DFT results

* AsCo3O8 (space group R-3m, no. 166), point defect As_i^0, cell size N_atoms = 48: PBEsol density of states N(E) averaged over approximately EF ± 0.4 eV 0.636 states/eV per atom, degree of spin polarisation around EF -39.63 %, total spin moment ms of the cell 6.976 μ_B, maximum spin magnetic moment on a single atom 2.341 μ_B
* (001)-oriented C4TaW2Zr surface (space group P21/m, no. 11), 9.0 Å thick film: r2SCAN density of states N(E) averaged over approximately EF ± 0.2 eV 0.398 states/eV per atom
* PtS5Se3Sn3 (space group Pm, no. 6), point defect P_S (site 1 of 5), 1/10 substitution: rVV10 (remark: doubtful) total spin moment ms of the cell 0.251 μ_B, maximum spin magnetic moment on a single atom 0.059 μ_B
* Fe5Ge (space group P-3m1, no. 164), point defect v_Ge^0, cell size N_atoms = 36: PBEsol+DMFT largest persistent d-electron local moment in the paramagnet 2.341 μ_B, largest instantaneous d-electron local moment 2.622 μ_B
* Cd2ZnSSe2 (space group Cmc21), (110) surface, 12.4 Å film: SevenNet-0 (machine-learned potential) surface energy γ 0.64 J/m2
* La3AgO6 (space group P2/m): PBEsol bulk modulus K 121 GPa
* (11-20)-oriented CoNi2Pd surface (space group P-6m2, no. 187), 5.1 Å thick film: PBEsol density of states N(E) averaged over approximately EF ± 0.2 eV 1.355 states/eV per atom, degree of spin polarisation around EF -78.64 %, maximum spin magnetic moment on a single atom 1.966 μ_B
* (001)-oriented Ga5MnSc6 surface (space group Immm, no. 71), 13.9 Å thick film: HSE06 E_vac − EF 4.01 eV
* (0001)-oriented Pd3Se2 surface (space group R32, no. 155), 10.4 Å thick film: HSE06 (remark: doubtful: it includes the strain energy of another functional's geometry) surface energy γ 1.09 J/m2
* BaGe6MgN6O6Pb (space group R3, no. 146): PBEsol mean atomic volume 15.1 Å³/atom
* Br6Rb2Re (space group Fm-3m, no. 225), point defect Re_i^0, cell size N_atoms = 36: LDA (remark: not the ground state; doubtful: the moment doesn't fit the electron count, so bands are partly filled on this k-mesh) total spin moment ms of the cell 8.307 μ_B, maximum spin magnetic moment on a single atom 1.994 μ_B
* (100)-oriented AgAu2BaGa surface (space group I-4m2, no. 119), 6.7 Å thick film: r2SCAN E_vac − EF 3.50 eV
* AgS6Ti3 (space group P-31c, no. 163), point defect Se_S, 1/24 substitution: r2SCAN density of states N(E) averaged over approximately EF ± 0.4 eV 0.461 states/eV per atom
* (010)-oriented Be2HgS4Zn surface (space group Cm, no. 8), 9.2 Å thick film: PBEsol calculated band gap 2.13 eV
* MgS2SeZn2 (space group Cm, no. 8), point defect v_Zn^0 (next to 2 S and 2 Se), cell size N_atoms = 36: r2SCAN calculated width of the largest electronic gap close to EF 2.358 eV, calculated energy gap between occupied and unoccupied states 0.000 eV
* Cu2MoSe4 (space group I-42m, no. 121), 2D sheet, thickness of 4 layers: optPBE-vdW electron affinity 4.49 eV
* (010)-oriented Bi2LaSb2 surface (space group Cmcm, no. 63), 13.7 Å thick film: LDA (remark: doubtful: it includes the strain energy of another functional's geometry) surface energy γ 0.38 J/m2
* As5Sb3Te6 (space group Pm, no. 6): PBEsol+D3(BJ) (remark: doubtful: it includes the strain energy of another functional's geometry) heat of formation 0.05 eV per atom
* Co2CuNi3 (space group P-3m1, no. 164): r2SCAN unit cell dimension a 4.944 Å, c lattice constant 6.091 Å, crystallographic density Dx 9.206 g/cm3, mean NN distance 2.460 Å, closest atom–atom distance 2.451 Å
* CsAsH (space group C2/m), (010) surface, 14.1 Å film: HSE06 surface energy γ 0.35 J/m2
* CSn2Y4 (space group I4/mmm, no. 139), point defect v_C^0, cell size N_atoms = 35: HSE06 (remark: doubtful: the moment doesn't fit the electron count, so bands are partly filled on this k-mesh) calculated energy gap between occupied and unoccupied states 0.000 eV, total spin moment ms of the cell 1 μ_B, maximum spin magnetic moment on a single atom 0.070 μ_B
* (001)-oriented In6Ti5 surface (space group Immm, no. 71), 13.2 Å thick film: r²SCAN+D3(BJ) E_vac − EF 3.97 eV
* (010)-oriented wolframite-type gallium orthotantalate surface, 11.2 Å thick film: PBEsol electron affinity 4.38 eV
* CaMgO8Sc4 (space group R3m, no. 160), point defect Ag_Ca, 1/4 substitution: evGW0@r²SCAN calculated width of the largest electronic gap close to EF 2.724 eV, calculated energy gap between occupied and unoccupied states 2.619 eV